First-principles data

formula; space group; system; experimental value; method; remark; electron effective mass m* [m_e]
SrMgS2O8; R-3; -; -; PBEsol+D3(BJ); -; 0.48
C17H22B10; P-1, no. 2; at 1 GPa; -; HSE06+D3; -; 3.89
WMoZrO8; Cm, no. 8; at 6 GPa; -; revTPSS; doubtful; 1.63
C4H12F4O2Se2Sn2; P-1, no. 2; -; -; r2SCAN+D3(BJ); doubtful; 1.61
SbInF6; R-3, no. 148; -; -; r2SCAN; doubtful; 0.61
AuAgS; P1, no. 1; P1 order with 62% unlike pairs; -; r2SCAN+D3(BJ); -; 0.29
SnZrHf2S8; P1, no. 1; at 1 GPa; -; rev-vdW-DF2; doubtful; 0.49
SnFeNa2S4; Fmm2, no. 42; on the lattice of Ag2FeSnS4; -; PBEsol; doubtful: the gap is so narrow that the bands may be inverted; 2.86
NiBaF6; R-3m, no. 166; +1.5% biaxial strain in the (0001) plane; -; r2SCAN; doubtful; 2.26
GaAlS2Se; Cmc2_1, no. 36; -0.8% biaxial strain in the (010) plane; -; PBEsol+D3(BJ); doubtful; 0.40
zircon-type ScPO4; -; +1.6% uniaxial strain along [100]; -; PBEsol; doubtful; 4.12
Sc2GaAl2N5; I-4m2; -; -; r2SCAN; -; 0.83
GaMnInCl6; P312, no. 149; -; -; PBEsol; -; 0.95
GdVO4; P4/nbm; -; -; PBEsol; -; 1.12
CdSrRb2Sb2; P-4m2, no. 115; -; -; PBEsol; -; 0.10
WNbLiO6; P-42_1m, no. 113; -; -; MS2; doubtful; 0.84
Ge2In2S5; P-3m1, no. 164; -; -; r2SCAN; -; 0.31
Pb2SeTe; -; isolated sheet; -; LDA; doubtful; 0.16
Al2In3AsSb4; Imm2, no. 44; -; -; r2SCAN+D3(BJ); -; 0.06
Ba2Mg2Sb3; C2/m; +1% uniaxial strain along [001], other dimensions held; -; r2SCAN; doubtful; 0.48
Ag3AsS4; Pmn2_1, no. 31; +2% biaxial strain in the (100) plane, other dimensions held; -; HSE06; -; 0.21
Al5B2P5As2; Imm2; -; -; PBEsol; -; 0.43
SiGe; P-6m2, no. 187; +1.5% biaxial strain in the (10-10) plane, other dimensions held; -; GLLB-SC; -; 0.34
Ca2SF2; P-3m1, no. 164; -; -; LDA; -; 0.67
open-framework Si (Si24); Cmcm; +1.6% uniaxial strain along [001]; unstrained Si (phase not stated): electron mass = 0.19 m_e (smallest effective mass); GLLB-SC; doubtful: the result may have an error that comes from the set-up or the analysis; 0.30
CuC2N3; Pnma; +2% biaxial strain in the (001) plane, other dimensions held; -; PBEsol; doubtful; 0.59
V2MnBaK2O8; P-3m1, no. 164; -2% biaxial strain in the (11-20) plane; -; PBEsol; doubtful: the result may have an error that comes from the set-up or the analysis; 1.55
AlB4N5; I-4; +3% uniaxial strain along [001]; -; GFN1-xTB (tight binding); -; 1.80
Ca10N4SeS3; P1, no. 1; -; -; TM; -; 0.33
YSeS; Cm; -; -; r2SCAN; -; 0.42
chalcopyrite AlAgSe2; -; -; -; r2SCAN; -; 0.16
HfSn4Se10; P-3m1; +1% biaxial strain in the (0001) plane; -; rev-vdW-DF2; -; 0.38